First-principles data

Crystal & Symmetry & Functional & Remark & Highest optical phonon frequency at Γ [cm-1] \\
\hline
Ge4SSe3 & P4/mmm & DFT (PBE) & without LO-TO splitting & 187 \\